Q: What does HSE06-D3(BJ)//r²SCAN+rVV10 with a ωB97M-V cluster correction give for the etch step (*N)SiF3 + H2O(g) → *NH + SiF3(OH)(g) (H2O breaking the last Si-N back bond; once the site has reacted with 2 HF; the site also has a dative bond to *NH2) on NH2/NH-terminated β-Si3N4(10-10) (4.5 NH2/nm², 4.5 NH/nm²) (1.32 nm² cell) (remark: not checked against measurements; the by-product is still bonded)?
A: The reaction energy (from the separated reactants to the adsorbed products, before desorption) is -1.07 eV and the desorption energy of the gaseous product is 1.09 eV.

Q: What does HSE06-D3(BJ)//r²SCAN+rVV10 give for the etch step (*Si)GeH3 + *Ge-H → *Si + *Ge + GeH4(g) (GeH4 leaving, with a neighbour's H; once the site has reacted with 2 H2) on (2×1) Si0.5Ge0.5(100) with one hydrogen atom chemisorbed on each atom of the surface dimers (at the Ge that starts bonded to H at 1.53, H at 1.53, H at 1.54 and Si at 2.40 Å, whose 2.40 Å bond breaks, 1.22 nm² cell) (remark: its k-points omit Γ, so the gap may be too wide; may include the relief of strain in an etched pit; one random arrangement of the alloy)?
A: The calculated gap of the thin slab with its surface states (after the step, with any gaseous product gone) is 1.02 eV, the highest occupied level of the slab (after the step, with any gaseous product gone, relative to vacuum) is -5.34 eV and the lowest unoccupied level of the slab (after the step, with any gaseous product gone, relative to vacuum) is -4.32 eV.

Q: What does RPBE//rev-vdW-DF2 give for the elementary step SiBrCH3* + * → CH3* + SiBr* on Mo(110) (remark: not checked against measurements)?
A: The reaction energy (each species adsorbed separately) is -0.74 eV.

Q: What does r2SCAN give for an isolated [2-1-10] nanowire with a diameter of 0.76 nm, made of Pd2Al3 intermetallic (space group P-3m1) (12 atoms per repeat, as Al7Pd5, 300 K, current along the wire, by projection on atomic spheres) (remark: partly reconstructed from the ideal cut)?
A: The share of the ballistic conductance (on the undercoordinated atoms) is 83.0 %.

Q: What does HSE06 ΔSCF on r²SCAN+rVV10 geometries give for an S atom (bonded to O and Hf of the surface) of adsorbed atomic S on monoclinic HfO2(-111) hydroxylated to 2.3 bridged and 2.3 terminal OH groups/nm² (coverage 0.76 per nm²) (remark: not checked against measurements; a bond of the surface opens)?
A: The core-level S 2p3/2 binding-energy shift (relative to S bonded to 2 H in gaseous H2S) is -2.61 eV.

Q: What does r2SCAN give for Sb diffusing interstitially in hexagonal GeO2 (path: the lowest for long-range travel along one line, charge +3) (remark: a rival form or path lies close; not checked against measurements)?
A: The migration volume (positive if pressure raises the barrier) is 3.9 Å³, the slope of the migration barrier with tensile biaxial strain in the (001) plane is -27 meV/%, the slope of the migration barrier with tensile strain under uniaxial stress along [100] (minimum over orientations) is -24 meV/% and the slope of the migration barrier with tensile strain under uniaxial stress along [100] (maximum over orientations) is 0 meV/%.

Task: estimate the rev-vdW-DF2 result for an ordered monolayer of the thiol C11H22S (R-SH → RS* + H*, R = undec-10-enyl, H* on a surface anion) on uncoated AlN(10-10) substrate (4.32 molecules per nm², 2 per cell) (remark: this kind of calculation missed its lab check; such tilts were far too large).
Answer: mean tilt of the tails from the surface normal 39.5 degrees

Task: estimate the r2SCAN result for Ni solute at the Σ = 27 (115)[1-10] symmetrical tilt boundary in face-centred cubic Cu (substituting for Cu, 1.0 solute atoms per nm²) (remark: may depend on the cell's size; the solute's site lies off the boundary plane).
Answer: shortest Ni-Cu distance 2.43 Å, Bader charge of the Ni solute -0.09 e and expansion normal to the boundary, relative to the clean one -0.01 Å

Q: What does rev-vdW-DF2 give for subsurface interstitial B under the Al-terminated NiAl(100) surface (1.5 B atoms/nm², most stable site up to 2.15 Å deep) (remark: a host atom moved far off its site; metastable, as a structure with a displaced host atom lies lower)?
A: The vibrational frequency of B in the fixed host (lowest of three modes) is 358 cm⁻¹, the vibrational frequency of B in the fixed host (middle of three modes) is 466 cm⁻¹ and the vibrational frequency of B in the fixed host (highest of three modes) is 584 cm⁻¹.

Q: What does LDA give for ZrO2 in space group Pca2₁ (No. 29) ((101) film at -1% biaxial strain, uniform polarization reversal with the polar and spacer layers swapping roles) (remark: not checked against measurements)?
A: The spontaneous polarization (half the charge switched along c) is 58.8 μC/cm².

Task: estimate the LAK with a full core hole on r²SCAN geometries result for an O atom (neighbours In at 2.17 Å (which has 5 O), In at 2.20 Å (5 O), In at 2.29 Å (5 O), In at 2.45 Å (5 O); 2.4 Å from the defect) at an O vacancy (charge +2; the missing O was bonded to 3 In; nearest metals In at 2.5 Å, In at 2.6 Å, In at 2.6 Å, In at 3.4 Å and In at 3.4 Å) in amorphous ternary oxide containing indium and zinc in a mole ratio of 5 to 1 (1 eV broadening, energy scale calibrated to ZnO's measured peak) (remark: such values missed their lab check; a learned potential made the glass).
Answer: onset of the O K-edge absorption (where the cross-section reaches 0.25 Mb) 531.39 eV, centroid of the O K-edge absorption (over 528 to 548 eV) 537.72 eV, peak energy of the O K-edge absorption (1st of 3 peaks) 533.0 eV, peak energy of the O K-edge absorption (2nd of 3 peaks) 536.8 eV and peak energy of the O K-edge absorption (3rd of 3 peaks) 545.2 eV

Q: What does r2SCAN give for Hf on Si's site next to Hf on Si's site in alpha-quartz SiO2 (space group P3221) (in its lowest form at each charge) (remark: the pair may not be bound; not checked against measurements)?
A: The transition level above valence band (0/-1) is 6.18 eV, the pressure coefficient of the transition level's height above the valence band (0/-1) is 41 meV/GPa and the pressure coefficient of the transition level's depth below the conduction band (0/-1) is 52 meV/GPa.